Calculated properties

- breaking of the Hf-O bond in a cluster model of HfO2, Hf(OH)3-OHf(OH)3, on reaction with F⁻ in the aqueous phase, extra explicit waters: 4, etchant: 1 M, path: new group binds to the metal first: ωB97M-V/SMD//B3LYP-D4 (remark: this method missed its lab check; the metal has fewer neighbors than in many solids, so may react far more easily than its film; the metal may hold too few waters; ωB97M-V's barriers on metals are below measured ones; forms with a further bridge, which can be much lower, were left out) Gibbs energy barrier at 25 °C (largest rise from the reactants or any minimum reached first) 57.4 kJ/mol, log10 of the Eyring rate per bond in s⁻¹ (25 °C, 1 mol/L of etchant) 2.7
- oxidative attack of aqueous HO2⁻ on the Si–Ge bond of the Si(OH)3–Ge(SiH3)3 cluster model of SiGe, +3 explicit H₂O, c(etchant) = 1 mol/L, stepwise oxidation, alternative to the most favorable path found: PBE0-D3(BJ)/SMD//B3LYP-D4 (remark: this method missed its lab check; ωB97M-V's barriers for Ge and SiGe are far above those from measured etch rates) Gibbs energy barrier at 25 °C (largest rise from the reactants or any minimum reached first) 49.4 kJ/mol
- Si-C bond rupture in the SiF3-CF3 model cluster by HF(aq), representing a pristine or plasma-processed low-k film, explicit solvation by 3 further H2O, 1 mol dm⁻³ etchant, by an associative mechanism: ωB97M-V/C-PCM//B3LYP-D4 (remark: this method missed its lab check) Gibbs energy barrier at 25 °C (largest rise from the reactants or any minimum reached first) 107.4 kJ/mol, log10 of the Eyring rate per bond in s⁻¹ (25 °C, 1 mol/L of etchant) -6.0
- oxidative attack of aqueous H2O2, together with HF, on the Si–Ge bond of the SiGe model cluster SiH(GeH3)2-GeH3, 3 additional explicit waters, 1 M preassociated etchant, alternative (not the lowest) path, one-step oxidation: PBE0-D3(BJ)/SMD//B3LYP-D4 (remark: this method missed its lab check; ωB97M-V's barriers for Ge and SiGe are far above those from measured etch rates) Gibbs energy barrier at 25 °C (largest rise from the reactants or any minimum reached first) 121.0 kJ/mol
- Si-N bond-breaking reaction in wet etching of silicon nitride by aqueous F⁻ (cluster model SiF3-N(SiH3)2), 1 extra explicit water, etchant concentration 1 mol dm⁻³, secondary associative pathway (the lowest path found is another): r2SCAN-D4/SMD//B3LYP-D4 (remark: this method missed its lab check; rough, as a constrained structure stands in for a saddle; with so few waters the barrier may be far off; ωB97M-V's Si-N barriers are far below those from measured etch rates) Gibbs energy barrier at 25 °C (largest rise from the reactants or any minimum reached first) 67.4 kJ/mol
- Si–C bond scission in Si(OH)3-CH3, a molecular model of low-k organosilicate glass, via acidic hydrolysis with H3O⁺ in water, dissociative route in 1 M etchant with 2 extra explicit solvent waters: LC-ωPBE-D3(BJ)/SMD//B3LYP-D4 (remark: this method missed its lab check; probably too high, as the hydronium must stay beside the bond) Gibbs energy barrier at 25 °C (largest rise from the reactants or any minimum reached first) 165.7 kJ/mol, log10 of the Eyring rate per bond in s⁻¹ (25 °C, 1 mol/L of etchant) -16.2
- the aqueous cleavage of the Si-H bond of SiF3-H by water (helped by NH3), 3 further explicit waters, etchant at 1 mol/L, associative path: LC-ωPBE-D3(BJ)/SMD//B3LYP-D4 (remark: this method missed its lab check) Gibbs energy barrier at 25 °C (largest rise from the reactants or any minimum reached first) 87.2 kJ/mol, log10 of the Eyring rate per bond in s⁻¹ (25 °C, 1 mol/L of etchant) -2.5
- Cd-Te bond oxidation in an aqueous medium with Br2 as the oxidizing agent (CdTe represented by a Cd(OH)(H2O)2-TeH cluster), +3 explicit H₂O, c(etchant) = 1 mol/L, stepwise oxidation, alternative to the most favorable path found: ωB97M-V/C-PCM//B3LYP-D4 (remark: this method missed its lab check; rough, as a constrained structure stands in for a saddle; the vibrations don't confirm a saddle; the metal has fewer neighbors than in many solids, so may react far more easily than its film; the metal may hold too few waters; ωB97M-V's barriers on metals are below measured ones) Gibbs energy barrier at 25 °C (largest rise from the reactants or any minimum reached first) 10.3 kJ/mol